Calculated properties

With G0W0@ωB97X-D3(BJ)//ωB97X-D3(BJ), we obtain for gaseous SbH2(OSiMe3) (name: dihydrido(trimethylsiloxo)antimony) an IE of occupied level 1, numbered from the top with degenerate levels merged of 9.7 eV.
With G0W0@ωB97X-D3(BJ)//ωB97X-D3(BJ), we obtain for gaseous MnMe2 (name: dimethylmanganese) (remark: not checked against measurements) an IE of occupied level 1, numbered from the top with degenerate levels merged of 8.9 eV, an IE of occupied level 2, numbered from the top with degenerate levels merged of 10.1 eV, an IE of occupied level 3, numbered from the top with degenerate levels merged of 10.7 eV, an IE of occupied level 4, numbered from the top with degenerate levels merged of 12.0 eV, an IE of occupied level 5, numbered from the top with degenerate levels merged of 12.9 eV and an IE of occupied level 6, numbered from the top with degenerate levels merged of 13.1 eV.
Calculations on gaseous Rh(EtCp)(C2H4) (name: (ethylcyclopentadienyl)(ethylene)rhodium) with G0W0@ωB97X-D3(BJ)//ωB97X-D3(BJ) (remark: not checked against measurements) yield an IE of occupied level 1, numbered from the top with degenerate levels merged of 6.8 eV, an IE of occupied level 2, numbered from the top with degenerate levels merged of 7.7 eV, an IE of occupied level 3, numbered from the top with degenerate levels merged of 8.3 eV, an IE of occupied level 4, numbered from the top with degenerate levels merged of 9.2 eV, an IE of occupied level 5, numbered from the top with degenerate levels merged of 10.1 eV and an IE of occupied level 6, numbered from the top with degenerate levels merged of 10.3 eV.
With G0W0@ωB97X-D3(BJ)//ωB97X-D3(BJ), we obtain for gaseous SnH2Br2 (name: dibromodihydridotin) an IE of occupied level 1, numbered from the top with degenerate levels merged of 10.8 eV.
With G0W0@ωB97X-D3(BJ)//ωB97X-D3(BJ), we obtain for gaseous NbH3 (name: niobium trihydride) (remark: not checked against measurements; a structure keeps a stray imaginary mode) an IE of occupied level 1, numbered from the top with degenerate levels merged of 8.4 eV, an IE of occupied level 2, numbered from the top with degenerate levels merged of 10.4 eV, an IE of occupied level 3, numbered from the top with degenerate levels merged of 10.7 eV and an IE of occupied level 4, numbered from the top with degenerate levels merged of 11.5 eV.
With G0W0@ωB97X-D3(BJ)//ωB97X-D3(BJ), we obtain for gaseous Rh(MeCp)2 (name: bis(methylcyclopentadienyl)rhodium) (remark: not checked against measurements) an IE of occupied level 1, numbered from the top with degenerate levels merged of 4.8 eV, an IE of occupied level 2, numbered from the top with degenerate levels merged of 7.8 eV, an IE of occupied level 3, numbered from the top with degenerate levels merged of 8.0 eV, an IE of occupied level 4, numbered from the top with degenerate levels merged of 8.1 eV, an IE of occupied level 5, numbered from the top with degenerate levels merged of 8.2 eV and an IE of occupied level 6, numbered from the top with degenerate levels merged of 8.4 eV.
Calculations on gaseous AlHEt2 (name: diethylhydridoaluminium) with G0W0@ωB97X-D3(BJ)//ωB97X-D3(BJ) yield an IE of occupied level 1, numbered from the top with degenerate levels merged of 9.6 eV.
Calculations on gaseous Si(NEtMe)(OMe)2 (name: (ethylmethylamido)dimethoxosilicon) with G0W0@ωB97X-D3(BJ)//ωB97X-D3(BJ) (remark: not checked against measurements) yield an IE of occupied level 1, numbered from the top with degenerate levels merged of 7.5 eV, an IE of occupied level 2, numbered from the top with degenerate levels merged of 8.7 eV, an IE of occupied level 3, numbered from the top with degenerate levels merged of 9.4 eV, an IE of occupied level 4, numbered from the top with degenerate levels merged of 10.8 eV, an IE of occupied level 5, numbered from the top with degenerate levels merged of 11.1 eV and an IE of occupied level 6, numbered from the top with degenerate levels merged of 11.6 eV.
Calculations on gaseous RuH(CO)4 (name: tetracarbonylhydridoruthenium) with G0W0@ωB97X-D3(BJ)//ωB97X-D3(BJ) (remark: not checked against measurements) yield an IE of occupied level 1, numbered from the top with degenerate levels merged of 7.6 eV, an IE of occupied level 2, numbered from the top with degenerate levels merged of 9.8 eV, an IE of occupied level 3, numbered from the top with degenerate levels merged of 10.1 eV, an IE of occupied level 4, numbered from the top with degenerate levels merged of 10.4 eV, an IE of occupied level 5, numbered from the top with degenerate levels merged of 11.0 eV and an IE of occupied level 6, numbered from the top with degenerate levels merged of 14.7 eV.
Calculations on gaseous PMe2(NHMe) (name: dimethyl(methylamino)phosphine) with G0W0@ωB97X-D3(BJ)//ωB97X-D3(BJ) yield an IE of occupied level 1, numbered from the top with degenerate levels merged of 8.7 eV, an IE of occupied level 2, numbered from the top with degenerate levels merged of 9.1 eV, an IE of occupied level 3, numbered from the top with degenerate levels merged of 11.9 eV, an IE of occupied level 4, numbered from the top with degenerate levels merged of 12.7 eV, an IE of occupied level 5, numbered from the top with degenerate levels merged of 13.9 eV and an IE of occupied level 6, numbered from the top with degenerate levels merged of 14.1 eV.
With G0W0@ωB97X-D3(BJ)//ωB97X-D3(BJ), we obtain for gaseous W(O)H2 (name: dihydridooxotungsten) (remark: not checked against measurements) an IE of occupied level 1, numbered from the top with degenerate levels merged of 9.4 eV, an IE of occupied level 2, numbered from the top with degenerate levels merged of 9.7 eV, an IE of occupied level 3, numbered from the top with degenerate levels merged of 11.1 eV, an IE of occupied level 4, numbered from the top with degenerate levels merged of 12.7 eV, an IE of occupied level 5, numbered from the top with degenerate levels merged of 13.1 eV and an IE of occupied level 6, numbered from the top with degenerate levels merged of 13.6 eV.
Calculations on gaseous TaCl4(OSiH3) (name: tetrachloro(siloxo)tantalum) with G0W0@ωB97X-D3(BJ)//ωB97X-D3(BJ) (remark: not checked against measurements) yield an IE of occupied level 1, numbered from the top with degenerate levels merged of 11.1 eV, an IE of occupied level 2, numbered from the top with degenerate levels merged of 11.5 eV, an IE of occupied level 3, numbered from the top with degenerate levels merged of 11.6 eV, an IE of occupied level 4, numbered from the top with degenerate levels merged of 11.7 eV, an IE of occupied level 5, numbered from the top with degenerate levels merged of 12.3 eV and an IE of occupied level 6, numbered from the top with degenerate levels merged of 12.9 eV.
Calculations on gaseous Ru(dmpd) (name: (2,4-dimethylpentadienyl)ruthenium) with G0W0@ωB97X-D3(BJ)//ωB97X-D3(BJ) (remark: not checked against measurements) yield an IE of occupied level 1, numbered from the top with degenerate levels merged of 5.7 eV, an IE of occupied level 2, numbered from the top with degenerate levels merged of 6.7 eV, an IE of occupied level 3, numbered from the top with degenerate levels merged of 7.1 eV, an IE of occupied level 4, numbered from the top with degenerate levels merged of 7.4 eV, an IE of occupied level 5, numbered from the top with degenerate levels merged of 7.7 eV and an IE of occupied level 6, numbered from the top with degenerate levels merged of 8.0 eV.
With G0W0@ωB97X-D3(BJ)//ωB97X-D3(BJ), we obtain for gaseous AsO2I (name: iododioxoarsenic) an IE of occupied level 1, numbered from the top with degenerate levels merged of 11.1 eV, an IE of occupied level 2, numbered from the top with degenerate levels merged of 11.4 eV, an IE of occupied level 3, numbered from the top with degenerate levels merged of 11.7 eV, an IE of occupied level 4, numbered from the top with degenerate levels merged of 11.9 eV, an IE of occupied level 5, numbered from the top with degenerate levels merged of 12.1 eV and an IE of occupied level 6, numbered from the top with degenerate levels merged of 14.1 eV.
With G0W0@ωB97X-D3(BJ)//ωB97X-D3(BJ), we obtain for gaseous Rh(NH2)3 (name: triamidorhodium) (remark: not checked against measurements) an IE of occupied level 1, numbered from the top with degenerate levels merged of 7.7 eV, an IE of occupied level 2, numbered from the top with degenerate levels merged of 8.7 eV, an IE of occupied level 3, numbered from the top with degenerate levels merged of 8.8 eV, an IE of occupied level 4, numbered from the top with degenerate levels merged of 10.2 eV, an IE of occupied level 5, numbered from the top with degenerate levels merged of 14.1 eV and an IE of occupied level 6, numbered from the top with degenerate levels merged of 14.1 eV.
With G0W0@ωB97X-D3(BJ)//ωB97X-D3(BJ), we obtain for gaseous GaCl3(SMe2) (name: trichloro(dimethyl sulfide)gallium) an IE of occupied level 1, numbered from the top with degenerate levels merged of 10.8 eV.